{"formula": "Si", "case": "Si vacancy adjacent to a substitutional B impurity, charge 0, spin 1/2, about Cs symmetry, nucleus: Si with 4 Si at 2.36 Å, 5.9 Å from the atom with the most spin, mean of 2 alike", "xc": "r2SCAN on HSE06 geometries", "net spin on the atom (in its Voronoi cell) [electrons]": 0.017}
{"formula": "4H-SiC", "case": "F interstitial defect adjacent to O at the C position, 4H polytype, charge 0, spin 1/2, on the quasi-cubic site of C, about Cs symmetry, nucleus: Si with 4 C at 1.87 to 1.89 Å, 2.73 Å from the atom with the most spin, mean of 2 alike", "xc": "r2SCAN on HSE06 geometries", "net spin on the atom (in its Voronoi cell) [electrons]": 0.057}